Computed values

compound  space group  method  magnitude of the largest Ir magnetic moment within atomic spheres [Bohr magnetons]
IrCs2Cl4F2  C2/m, no. 12  hybrid DFT (HSE06)  0.52